monoclinic ordered In₀.₄Ga₀.₄Al₀.₂P (No. 5), ordered variant in C2 / PBEsol (remark: doubtful: it relaxed to a cell whose proportions differ from the given one's by over 8%) / volume per atom 22.2 Å³/atom
orthorhombic TiPtSiGe (No. 26), ε_biax = +4.5% in the (001) plane / r2SCAN / volume per atom 16.8 Å³/atom
trigonal W₂MoReS₈ (No. 156), pressurized to 4 GPa / GFN1-xTB (tight binding) (remark: doubtful: it relaxed to a cell whose proportions differ from the given one's by over 8%) / volume per atom 16.3 Å³/atom
Sn3GeC2 (Imm2) / PBE / volume per atom 21.6 Å³/atom
HfSi5N8 (I-4), +1.6% uniaxial strain along [001] / PBEsol / volume per atom 10.5 Å³/atom
tetragonal LiBe₂SiGe (No. 129), ε_biax = -1% in the (001) plane / MACE-MPA-0 (machine-learned potential) / volume per atom 14.1 Å³/atom
PbMgSe2 (P-6m2) / PBE+D3(BJ) / volume per atom 32.7 Å³/atom
tetragonal PdNiSi₂ (No. 99) / RPBE / volume per atom 13.4 Å³/atom